[PBEsol] Eu2Au4ZnGaIn2 [C222]: volume = 21.8 A^3/atom